Calculated properties

An In atom (neighbours O at 2.18, 2.23, 2.24, 2.25 and 2.30 Å; H at 1.77 Å; nearest metal Zn at 2.96 Å; 1.77 Å from the defect) at interstitial H (charge -1; as H on metal; nearest metals In at 1.8 Å, In at 1.9 Å, In at 2.8 Å, Ga at 3.1 Å and In at 3.5 Å) in non-crystalline In–Ga–Zn oxide with [In]:[Ga]:[Zn] = 5:1:6 was studied in LAK ΔSCF on r2SCAN geometries (remark: not checked against measurements; a learned potential made the glass; usually not the lowest form at this charge; includes a lasting rearrangement of the glass; without the cell's charged background, about 0.2 eV higher per unit of positive charge), where its In 3d core-level binding energy shift relative to the In average in the defect-free film equals -0.28 eV. Within PBEsol ΔSCF on HSE06 geometries, an In atom (bonded to 5 O at 2.05 to 2.21 Å; 1.8 Å from the defect's centre; 1.4 Å into the amorphous InGaZnO4 from the interface) at a Ga vacancy with added H (charge -2; 1.1 Å into the amorphous InGaZnO4 from the interface) in a stack of amorphous SiO2 on amorphous InGaZnO4 (model 2) (remark: atoms' shifts narrowly missed their lab check; one small model of the interface; includes a wider rearrangement of the stack; atoms move off their sites) is found to have an In 3d CLS vs. the same atom with the defect absent of -1.30 eV, an initial-state contribution to the In 3d core-level shift relative to the same atom without the defect of -1.26 eV and an In 3d chemical shift due to final-state effects, relative to the same atom in the defect-free system of -0.04 eV. Within LAK ΔSCF on r2SCAN geometries, an In atom (neighbours O at 2.18, 2.18, 2.19, 2.21, 2.28 and 2.36 Å; nearest metal In at 3.17 Å) in non-crystalline In–Ga–Zn oxide with [In]:[Ga]:[Zn] = 5:1:3 (defect-free, melt-quenched sample 6) (remark: not checked against measurements; a learned potential made the glass) is found to have an In 3d core-level binding energy shift relative to the In average in the defect-free film of 0.11 eV. Within r2SCAN ΔSCF, an In atom (with a share of the trapped electrons; neighbours O at 2.12, 2.13, 2.15 and 2.16 Å; nearest metal In at 2.84 Å; 2.08 Å from the defect) at an O vacancy (charge 0; the missing O was bonded to 3 In; nearest metals In at 1.4 Å, In at 2.1 Å, In at 2.2 Å, Ga at 3.1 Å and Zn at 3.3 Å) in non-crystalline In–Ga–Zn oxide with [In]:[Ga]:[Zn] = 2:3:1 (remark: not checked against measurements; a learned potential made the glass) is found to have an In 3d core-level binding energy shift relative to the In average in the defect-free film of -0.19 eV. An In atom (neighbours O at 2.07, 2.08, 2.09 and 2.31 Å; H at 1.83 Å; nearest metal In at 3.28 Å; 1.83 Å from the defect) at an O vacancy holding one H (charge -1; as H on metal; the missing O was bonded to 3 In and 1 Ga; nearest metals Ga at 1.7 Å, In at 2.0 Å, In at 2.4 Å, In at 2.7 Å and In at 2.9 Å) in amorphous indium-gallium oxide (1:1 In:Ga) was studied in HSE06 ΔSCF on r2SCAN geometries (remark: not checked against measurements; a learned potential made the glass; the structure isn't a minimum in HSE06; it may ionize in a larger cell; metals trap two of the electrons, and in HSE06 such forms are almost never as stable as charge +1; without the cell's charged background, about 0.2 eV higher per unit of positive charge), where its In 3d core-level binding energy shift relative to the In average in the defect-free film equals -0.15 eV. Within HSE06 ΔSCF on r2SCAN geometries, In on Ge's site next to a vacancy of Ge in diamond-cubic Ge (Fd-3m) (at the measured lattice, charge -1, atom: In with 6 Ge at 2.83 to 2.88 Å, part of the defect) (remark: such values missed their lab check, which had only other elements; the ground state's spin is unsure; one k-point can split like atoms by about 0.3 eV) is found to have an In 3d core-level binding energy shift relative to substitutional In on the Ge site in charge state -1 of 0.46 eV. An In atom (neighbours O at 2.04, 2.07, 2.13, 2.23, 2.33 and 2.59 Å; nearest metal Ga at 3.15 Å; 2.71 Å from the defect) at interstitial H (charge +1; as a hydroxyl; nearest metals Ga at 2.5 Å, Ga at 2.7 Å, Ga at 2.7 Å, In at 2.7 Å and Ga at 3.3 Å) in amorphous indium-gallium oxide (1:2 In:Ga) was studied in r2SCAN ΔSCF (remark: not checked against measurements; a learned potential made the glass; without the cell's charged background, about 0.2 eV higher per unit of positive charge), where its In 3d core-level binding energy shift relative to the In average in the defect-free film equals 0.01 eV. Within HSE06 ΔSCF on r2SCAN geometries, a metal with a share of the trapped electrons at interstitial H (charge -1; with two electrons trapped on metals) in amorphous indium-zinc oxide (1:5 In:Zn) (remark: not checked against measurements; a learned potential made the glass; without the cell's charged background, about 0.2 eV higher per unit of positive charge; most sites may ionize in a larger cell; most sites include a lasting rearrangement of the glass; most sites are probably less stable than at charge +1) is found to have a mean shift in In 3d core-electron binding energy (ΔCEBE) across 14 sites where the atom is indium, measured from that element's average in the defect-free film of -0.64 eV, a minimum In 3d core-level binding-energy shift over 14 In sites (relative to the In mean in the defect-free film) of -1.11 eV, an In 3d chemical shift with respect to the average In 3d binding energy in the defect-free film, highest of 14 sites where that atom is indium of 0.11 eV, an average In 3d binding energy shift of the 7 In atoms coordinated by 3 O, with respect to the In average in the defect-free film of -0.53 eV and an average In 3d binding energy shift of the 6 In atoms coordinated by 4 O, with respect to the In average in the defect-free film of -0.75 eV.